Simulation summary

| Compound | Space group | Method | Result |
|---|---|---|---|
| Ca3SnBi4 | Pmn21 | r2SCAN+rVV10 | electronic density of states at the Fermi level N(EF) 0.35 per eV per atom |
| NpOI | P4/nmm | r2SCAN+rVV10 | me* 9.00 m_e |
| monoclinic RbTlNiBr4 | #11 | r2SCAN+U+rVV10 | E_hull 64 meV atom⁻¹; D_calc 4.88 g cm⁻³; ΔEf with SOC -1.049 eV per atom |
| tetragonal Sc3AgIn2 | #123 | r2SCAN meta-GGA | Sc 3d partial density of states at the Fermi level per eV per Sc atom 0.86; Ag 4d partial density of states at the Fermi level per eV per Ag atom 0.066; In 5s partial density of states at the Fermi level per eV per In atom 0.013; In 5p partial density of states at the Fermi level per eV per In atom 0.20 |
| orthorhombic ScPd6Au5 | #71 | r2SCAN meta-GGA | B0 163 GPa |
| triclinic C24H26Br2Si2 | #2 | r2SCAN+rVV10 | number of electrons in occupied 3p states per Si atom 1.9; number of electrons in occupied 2p states per C atom 3.2; number of electrons in occupied 1s states per H atom 0.6; VBM-referenced center of mass of the occupied H 1s partial DOS -4.98 eV; number of electrons in occupied 4p states per Br atom 5.1; VBM-referenced center of mass of the occupied Br 4p partial DOS -2.79 eV |
| orthorhombic Co5PdPt6 | #65 | r2SCAN meta-GGA | ⟨q_Bader⟩(Co) 0.62 e; ⟨q_Bader⟩(Pd) -0.02 e; ⟨q_Bader⟩(Pt) -0.51 e |
| rhombohedral lead hexachloroplatinate (PbPtCl6) | #166 | r2SCAN+rVV10 | elastic modulus c11 16.0 GPa; elastic modulus c12 6.8 GPa; elastic modulus c13 23.5 GPa; elastic modulus c33 85.1 GPa; elastic modulus c44 25.1 GPa; elastic modulus c14 -10.2 GPa |